Computed values

compound; symmetry; system; theory; result
magnesia (MgO); #225; complex of Ga at the Mg position and Sc at the Mg position; HSE; "association energy (Fermi energy at the valence band edge, > 0 is attractive) -0.48 eV; association energy (Fermi energy at mid-gap, > 0 is attractive) -0.48 eV; association energy (Fermi energy at the conduction band edge, > 0 is attractive) 0.46 eV; association energy (neutral defects, > 0 is attractive) 1.44 eV"
L12 TaRh3; -; neutral vacancy on the Ta sublattice, Ta-rich; r²SCAN; ΔE_f 4.75 eV